{"formula": "NbCoAl", "sg": "Pnma", "xc": "TASK", "density of states N(E) averaged over approximately E_F ± 0.4 eV [states/eV per atom]": 0.682}
{"formula": "RuNa2F6", "sg": "P-31m", "case": "Ru_Na^{0} center, 27-atom cell", "xc": "WC", "density of states N(E) averaged over approximately E_F ± 0.4 eV [states/eV per atom]": 0.466, "spin polarization near E_F [%]": -86.36, "total spin magnetic moment of the cell [μB]": 5, "maximum site-projected spin moment [μB]": 1.120}
{"formula": "Cd4Pt2Ba", "sg": "P42/mnm", "case": "Hg_Cd center, 1 in 16", "xc": "HSE06", "density of states N(E) averaged over approximately E_F ± 0.4 eV [states/eV per atom]": 0.314}
{"formula": "Ag3SiTe4", "sg": "I-42m", "xc": "LDA", "density of states N(E) averaged over approximately E_F ± 0.4 eV [states/eV per atom]": 0.495}
{"formula": "YTe2", "sg": "P4/nmm", "case": "V_Te^{0} center (5-fold site), 24-atom cell", "xc": "vdW-DF-C09", "density of states N(E) averaged over approximately E_F ± 0.4 eV [states/eV per atom]": 0.368}
{"formula": "NiMn2Pt6Fe3", "sg": "C2/m", "xc": "HSE12s", "remark": "not the ground state", "density of states N(E) averaged over approximately E_F ± 0.4 eV [states/eV per atom]": 0.201, "spin polarization near E_F [%]": -7.80, "maximum site-projected spin moment [μB]": 4.473, "FePt2Ni–FePt2Mn mixing energy (P4/mmm endmembers as reference) [meV atom⁻¹]": -13.04}
{"formula": "CdKCs2F6", "sg": "C2/m", "case": "V_F^{0} center (4-fold site), 30-atom cell", "xc": "HSE06", "density of states N(E) averaged over approximately E_F ± 0.4 eV [states/eV per atom]": 0.460}
{"formula": "tetragonal IrV", "case": "Ru_Ir center, 1 in 16", "xc": "PBEsol", "density of states N(E) averaged over approximately E_F ± 0.4 eV [states/eV per atom]": 1.078}
{"formula": "In5Sc3", "sg": "Cmmm", "case": "Ga_In center (site 3 of 3), 1 in 20", "xc": "r2SCAN", "density of states N(E) averaged over approximately E_F ± 0.4 eV [states/eV per atom]": 0.566}
{"formula": "Bi2Sn3PdSr3", "sg": "P31m", "xc": "r2SCAN", "density of states N(E) averaged over approximately E_F ± 0.4 eV [states/eV per atom]": 0.451}
{"formula": "NbS", "sg": "P-3m1", "case": "Hf substituting for Nb, 1 in 18", "xc": "SG4", "density of states N(E) averaged over approximately E_F ± 0.4 eV [states/eV per atom]": 0.592}
{"formula": "Nb2FeS6", "case": "V_S^{0} center (site 2 of 3) in a sheet, 27-atom cell", "xc": "PBEsol", "density of states N(E) averaged over approximately E_F ± 0.4 eV [states/eV per atom]": 0.402, "spin polarization near E_F [%]": -41.89, "total spin magnetic moment of the cell [μB]": 6.16, "maximum site-projected spin moment [μB]": 2.536}
{"formula": "SnAg5Sc6", "sg": "Immm", "xc": "HSE06", "density of states N(E) averaged over approximately E_F ± 0.4 eV [states/eV per atom]": 0.567}
{"formula": "KCuF3", "sg": "Pm-3m", "xc": "r²SCAN+rVV10", "density of states N(E) averaged over approximately E_F ± 0.4 eV [states/eV per atom]": 0.338}
{"formula": "TaHf2Se3Te3", "sg": "P3m1", "case": "V_Se^{0} center (site 2 of 3), 36-atom cell", "xc": "r²SCAN+D3(BJ)", "density of states N(E) averaged over approximately E_F ± 0.4 eV [states/eV per atom]": 0.433}
{"formula": "AlB2-type TiB2", "sg": "P6/mmm", "case": "Cr_Ti center, 12.5% Cr", "xc": "TM", "density of states N(E) averaged over approximately E_F ± 0.4 eV [states/eV per atom]": 0.232, "spin polarization near E_F [%]": 16.80, "total spin magnetic moment of the cell [μB]": 1.201, "maximum site-projected spin moment [μB]": 1.286}